We ran PBEsol on the Σ7 (321)[-111] symmetric tilt grain boundary in bcc Nb (remark: not checked against measurements; the work of separation may be too high) and found that its work of separation is 4.03 J m⁻².